Calculated properties

[r²SCAN+rVV10] single-atom V on a suspended graphene sheet with a 4O-substituted divacancy rim, transition-state structure for through-plane migration across the sheet (remark: the spin state depends on the k-mesh): μ_V (Hirshfeld) = 3.20 μ_B, net spin magnetization = 4 μ_B